formula  symmetry  case  theory  remark  binding energy of interstitial fluorine to the vacancy excluding ZPE (positive for attraction) [eV]  zero-point-corrected vacancy binding energy E_bind of interstitial F (ZPE from r2SCAN, positive when binding is favorable) [eV]
ZrB2  P6/mmm, hexagonal  fluorine trapped by the boron vacancy, F with 3 Zr and 4 B neighbors  r2SCAN+rVV10 on rescaled r2SCAN geometries  not checked against measurements  3.36  3.37